DFT results

When La3IrAs in Cmcm is calculated with r²SCAN+rVV10, the formation energy per atom is -1.0 eV per atom. We ran r2SCAN on RbBeVSe3 in #63 and found that its electron effective mass me* along the a direction is 0.53 m_0, its effective mass of electrons along the crystallographic c axis is 13 m_0 and its effective mass of electrons along the crystallographic b axis is 13 m_0. When Sr2Ir3CuSb4 in P-4m2 is calculated with r2SCAN, the avg. Bader vol. (Sr) is 18.6 Å^3, the avg. Bader vol. (Ir) is 25.6 Å^3, the avg. Bader vol. (Cu) is 16.2 Å^3 and the avg. Bader vol. (Sb) is 23.2 Å^3. When MgVPt2 in #123 is calculated with r2SCAN, the total magnetic moment per atom is 0.0 μB per atom. We ran r²SCAN+U+rVV10 on W2NCl8 in P-1 and found that its avg. Bader vol. (W) is 11.4 Å^3, its avg. Bader vol. (N) is 15.0 Å^3 and its avg. Bader vol. (Cl) is 28.8 Å^3. We ran r²SCAN+rVV10 on C26H26O8 in #2 and found that its electron effective mass me* along the a direction is 2.0 m_0 and its electron m* at 4° relative to [01−1] is 43 m_0. We ran HSE06 on In2Se2S in #109 and found that its calculated Eg (direct) is 2.35 eV and its calculated E_gap with SO coupling is 2.29 eV. When CH3O3PPb in R-3 is calculated with r²SCAN+rVV10, the modulus of elasticity in shear is 11.0 GPa, the Young's modulus is 26.5 GPa, the Poisson ratio is 0.21, the ρ is 3.97 g/cm³, the bulk modulus of elasticity is 12.0 GPa and the elastic anisotropy index Aᵁ is 2.7. When Mg3Sc4S8 in C2/m is calculated with r2SCAN, the volume-normalized absorption cross section of a small nanosphere in water (400–700 nm) is 2.5 μm²/μm³ and the volume-normalized absorption cross section of a small nanosphere in water (700–1350 nm) is 20 μm²/μm³. When Sr5Cu3 in #140 is calculated with r2SCAN, the imaginary part of the interband dielectric function at 3 eV is 4.2 and the imaginary part of the interband dielectric function at 5 eV is 1.9. We ran r²SCAN+rVV10 on C8H20AuClN4O2 in #15 and found that its formation energy per atom is -0.3 eV per atom. When Y12Ni6Ga in #204 is calculated with r2SCAN, the formation energy per atom is -0.3 eV per atom.